DFT results

PBE0 run on Ca2Ga6O11 (space group Pnnm) finished: E_form = -2.21 eV/atom
r²SCAN run on Pd5Al6 (space group P-3m1) finished: E_form = -0.84 eV/atom
r²SCAN run on Sr3UO6 (space group P2_1/c) finished: E_form = -3.35 eV/atom; vs experiment: Sr3UO6 (P21): formation enthalpy -3263.9 kJ/mol (298 K, from dissolution in 1.00 M HCl, solution calorimetry)
r2SCAN+D4 run on wurtzite-derived Zn3MoN4 finished: E_form = -0.41 eV/atom
r²SCAN run on GaCrO3 (space group C2/c) finished: E_form = -2.25 eV/atom
r²SCAN run on Cu2AlSe3 (space group Cc) finished: E_form = -0.57 eV/atom
r2SCAN+rVV10 run on Co2PdTe6 (space group P-31m) finished: E_form = -0.24 eV/atom
r²SCAN run on MnCoAl5 (space group P4/mmm) finished: E_form = -0.28 eV/atom
r²SCAN run on TbTi2Ga4 (space group I4/mmm) finished: E_form = -0.61 eV/atom
r2SCAN+rVV10 run on LaTe2 (space group Pma2) finished: E_form = -1.64 eV/atom
r2SCAN+U run on Pb5Ti5O14 (space group P1) finished: E_form = -2.43 eV/atom
r²SCAN run on RhCu7 (space group Fm-3m) finished: E_form = 0.00 eV/atom